DFT results

Q: What does rev-vdW-DF2 give for Mg₂N in R3̄m?
A: The D(E) averaged from about 0.2 eV below to about 0.2 eV above EF is 0.275 states/eV per atom and the mean Fermi velocity ⟨vF⟩ is 5.837 10⁵ m/s.

Task: estimate the WC result for Fe₃As in P6₃/mmc (FM configuration).
Answer: D(E) averaged from about 0.2 eV below to about 0.2 eV above EF 0.979 states/eV per atom, spin polarisation of the electronic states near the Fermi level -17.71 % and largest local spin magnetic moment μ_spin 2.120 μ_B

Q: What does LDA (VWN) give for Zr₃MnAl₃Si₂ in P6̄2m?
A: The D(E) averaged from about 0.2 eV below to about 0.2 eV above EF is 0.490 states/eV per atom.

Q: What does DFT-HSE06 give for TiSnPtTe₆ in Cm (ε_biax = -3.6% in the (010) plane)?
A: The D(E) averaged from about 0.2 eV below to about 0.2 eV above EF is 0.079 states/eV per atom.

Q: What does rev-vdW-DF2 give for 1T-Nb₂CS₂ in P3̄m1 (under 0.5 GPa)?
A: The D(E) averaged from about 0.2 eV below to about 0.2 eV above EF is 0.287 states/eV per atom.

Q: What does WC give for CoGaGe in P4/nmm?
A: The D(E) averaged from about 0.2 eV below to about 0.2 eV above EF is 0.441 states/eV per atom, the spin polarisation of the electronic states near the Fermi level is 21.30 %, the largest local spin magnetic moment μ_spin is 0.440 μ_B, the magneto-crystalline anisotropy energy per atom (positive values indicate an easy axis) is 0.016 meV per atom, the magnetocrystalline anisotropy constant K (K > 0 for an easy axis) is 0.185 MJ/m³ and the mL (most magnetic element) is 0.028 μ_B.

Q: What does BEEF-vdW give for TaZnGa₂ in P4/mmm?
A: The D(E) averaged from about 0.2 eV below to about 0.2 eV above EF is 0.520 states/eV per atom.

Task: estimate the DFT-r2SCAN result for Ni2Au2In3Sn in Pmm2.
Answer: D(E) averaged from about 0.2 eV below to about 0.2 eV above EF 0.395 states/eV per atom

Q: What does TM give for Ti2Co3Al in P4/mmm?
A: The D(E) averaged from about 0.2 eV below to about 0.2 eV above EF is 0.474 states/eV per atom, the spin polarisation of the electronic states near the Fermi level is 76.13 % and the largest local spin magnetic moment μ_spin is 1.090 μ_B.

Q: What does HSE03 give for C11b niobium disilicide ([100], [001] shear strain component = +6.75%)?
A: The D(E) averaged from about 0.2 eV below to about 0.2 eV above EF is 0.268 states/eV per atom and the mean Fermi velocity ⟨vF⟩ is 7.821 10⁵ m/s.

Task: estimate the LDA (VWN) result for La₃ScPt₄ in P4/mmm (cell parameters taken from Ca₃ScPt₄) (remark: doubtful).
Answer: D(E) averaged from about 0.2 eV below to about 0.2 eV above EF 0.709 states/eV per atom

Task: estimate the rSCAN result for Ba₂WAlO₆ in Fm3̄m.
Answer: D(E) averaged from about 0.2 eV below to about 0.2 eV above EF 0.503 states/eV per atom

Task: estimate the DFT-r2SCAN result for LaZn₄Ga₂ in Cmmm (under 20 GPa).
Answer: D(E) averaged from about 0.2 eV below to about 0.2 eV above EF 0.245 states/eV per atom

Task: estimate the rMS-RPBEl result for Nb₃B₄ in Immm.
Answer: D(E) averaged from about 0.2 eV below to about 0.2 eV above EF 0.290 states/eV per atom

Task: estimate the vdW-DF3-opt2 result for Fe₃Ir in P6₃/mmc.
Answer: D(E) averaged from about 0.2 eV below to about 0.2 eV above EF 1.211 states/eV per atom

Q: What does MS-PBEl give for Hf₃Ge₂ in P4/mbm (under 5 GPa)?
A: The D(E) averaged from about 0.2 eV below to about 0.2 eV above EF is 0.678 states/eV per atom.

Task: estimate the DFT-PBEsol result for strontium yttrium ruthenate in P4/mmm (remark: doubtful).
Answer: D(E) averaged from about 0.2 eV below to about 0.2 eV above EF 0.392 states/eV per atom and spin polarisation of the electronic states near the Fermi level 44.06 %

Task: estimate the AM05 result for IrCo₃ in Imm2 (ε_biax = +1.6% in the (001) plane).
Answer: D(E) averaged from about 0.2 eV below to about 0.2 eV above EF 1.084 states/eV per atom, mean Fermi velocity ⟨vF⟩ 2.791 10⁵ m/s, spin polarisation of the electronic states near the Fermi level -25.17 % and largest local spin magnetic moment μ_spin 1.684 μ_B

Task: estimate the DFT-r2SCAN result for Cd3Sn2Se2Te3 in C2/m (+1.5% biaxial strain in the (001) plane).
Answer: D(E) averaged from about 0.2 eV below to about 0.2 eV above EF 0.066 states/eV per atom, strain energy per atom 2.896 meV per atom and mean in-plane stress (negative in compression) 1.081 GPa

Task: estimate the DFT-PBEsol result for TaPt₂S₄Te₂ in C2/m (ε_biax = +3% in the (001) plane).
Answer: D(E) averaged from about 0.2 eV below to about 0.2 eV above EF 0.530 states/eV per atom, strain energy per atom 15.62 meV per atom and mean in-plane stress (negative in compression) 3.841 GPa

Task: estimate the DFT-r2SCAN result for Mo₂Cu₃Ni₃ in P6̄m2.
Answer: D(E) averaged from about 0.2 eV below to about 0.2 eV above EF 1.238 states/eV per atom

Task: estimate the r2SCAN+SOC result for A15 triniobium aluminide in Pm3̄n (uniaxial strain ε = -1% along [001]).
Answer: D(E) averaged from about 0.2 eV below to about 0.2 eV above EF 1.406 states/eV per atom, strain energy per atom -0.145 meV per atom and uniaxial normal stress (compression negative) -0.805 GPa

Task: estimate the DFT-PBEsol result for Co₂In₂SnSb in R3m.
Answer: D(E) averaged from about 0.2 eV below to about 0.2 eV above EF 0.715 states/eV per atom, VRH shear modulus G 38.94 GPa, Hill-averaged Young's modulus 103.6 GPa, C11 146.3 GPa, C12 76.28 GPa and C13 79.99 GPa

Q: What does DFT-HSE06 give for CuIn5 in P4/mmm (-4.5% biaxial strain in the (100) plane, other dimensions held)?
A: The D(E) averaged from about 0.2 eV below to about 0.2 eV above EF is 0.367 states/eV per atom, the strain energy per atom is 37.40 meV per atom and the mean in-plane stress (negative in compression) is -6.052 GPa.

Q: What does DFT-PBEsol give for Ti₅Ta₄Pt in P4/mmm?
A: The D(E) averaged from about 0.2 eV below to about 0.2 eV above EF is 1.540 states/eV per atom.

Task: estimate the SOGGA result for Ni₃AuSe in Pm3̄m.
Answer: D(E) averaged from about 0.2 eV below to about 0.2 eV above EF 0.564 states/eV per atom, C11 327.6 GPa, C12 37.99 GPa and C44 -13.11 GPa

Q: What does LAK give for Mg₃Pt₃Zn₂ in Immm?
A: The D(E) averaged from about 0.2 eV below to about 0.2 eV above EF is 0.231 states/eV per atom.

Q: What does TM give for Ru₇IrNi₂ in P3m1?
A: The D(E) averaged from about 0.2 eV below to about 0.2 eV above EF is 0.943 states/eV per atom.

Task: estimate the HISS result for Ru7Rh2Ni in P3m1 (-3% biaxial strain in the (0001) plane).
Answer: D(E) averaged from about 0.2 eV below to about 0.2 eV above EF 0.605 states/eV per atom, strain energy per atom 56.92 meV per atom and mean in-plane stress (negative in compression) -25.58 GPa

Q: What does MVS give for PbGe₃Se₆ in Pm?
A: The D(E) averaged from about 0.2 eV below to about 0.2 eV above EF is 0.278 states/eV per atom.

Q: What does DFT-r2SCAN give for Sr₄Al₅Sn in Amm2?
A: The D(E) averaged from about 0.2 eV below to about 0.2 eV above EF is 0.417 states/eV per atom, the VRH shear modulus G is 27.95 GPa, the Hill-averaged Young's modulus is 66.92 GPa, the ν_VRH is 0.197, the aggregate compressional wave velocity VP is 4.772 km/s and the speed of sound (shear waves, polycrystal) is 2.931 km/s.

Task: estimate the DFT-PBEsol result for Zr₂W₂N₃ in C2/m (uniaxial ε_[100] = +1.6%, ε⊥ = 0).
Answer: D(E) averaged from about 0.2 eV below to about 0.2 eV above EF 0.255 states/eV per atom, strain energy per atom 4.082 meV per atom and uniaxial normal stress (compression negative) 6.594 GPa